| formula | space group | system | theory | result |
|---|---|---|---|---|
| Ta-Ti-Rh compound Ta3TiRh2 | P4mm, tetragonal | - | MS-B86bl | density of states within about 0.2 eV of the Fermi energy 0.813 states/eV per atom |
| In4SSe | C2/m, monoclinic | +2% equibiaxial strain in (001) | DFT-r2SCAN | density of states within about 0.2 eV of the Fermi energy 0.270 states/eV per atom; energy difference ΔE with respect to the unstrained lattice 2.201 meV atom⁻¹; mean biaxial stress (tension positive) 0.619 GPa |
| Ba-Au-Cu-Al compound Ba2AuCuAl6 | R-3m, rhombohedral | - | HISS | density of states within about 0.2 eV of the Fermi energy 0.273 states/eV per atom |
| Pt2NiGa | P4/mmm | +2.25% shear strain between [001] and [100] | SCAN+rVV10 | density of states within about 0.2 eV of the Fermi energy 0.401 states/eV per atom; Fermi velocity averaged over the Fermi surface 3.660 10⁵ m/s; electron spin polarization in an energy window around EF -49.26 %; largest local magnetic moment (spin contribution) 0.763 μB |
| Ti3C2N | P-3m1, trigonal | +2.4% axial strain in the [1-100] direction | mBEEF | density of states within about 0.2 eV of the Fermi energy 0.223 states/eV per atom |
| Sr-Pd-Cu compound SrPdCu4 | P-6m2, hexagonal | - | MS-PBEl | density of states within about 0.2 eV of the Fermi energy 0.288 states/eV per atom |
| niobium nickel silicide (NbNiSi) | P-62m, hexagonal | - | DFT-PBEsol | density of states within about 0.2 eV of the Fermi energy 0.799 states/eV per atom; shear modulus (VRH average) 118.7 GPa; modulus of elasticity (Hill average) 301.4 GPa; elastic constant C11 355.7 GPa; elastic constant C12 133.2 GPa; elastic constant C13 162.3 GPa |
| Ti2CGe MAX phase | P63/mmc | +1% biaxial strain in the (10-10) plane | HSE03 | density of states within about 0.2 eV of the Fermi energy 0.320 states/eV per atom; energy difference ΔE with respect to the unstrained lattice 3.172 meV atom⁻¹; mean biaxial stress (tension positive) 3.784 GPa |
| VGe2 | Fddd | - | AM05 | density of states within about 0.2 eV of the Fermi energy 0.710 states/eV per atom |
| Ag-Li-In-Ga compound Ag4Li2InGa | P4/mmm, tetragonal | - | DFT-HSE06 | density of states within about 0.2 eV of the Fermi energy 0.253 states/eV per atom |
| LuZrTi2P2 | I4mm | +1.5% biaxial strain in the (001) plane | r²SCAN+D3(BJ) | density of states within about 0.2 eV of the Fermi energy 0.714 states/eV per atom; energy difference ΔE with respect to the unstrained lattice 6.756 meV atom⁻¹; mean biaxial stress (tension positive) 4.161 GPa |
| In3AlAs3N | R3m | - | DFT-r2SCAN | density of states within about 0.2 eV of the Fermi energy 0.062 states/eV per atom |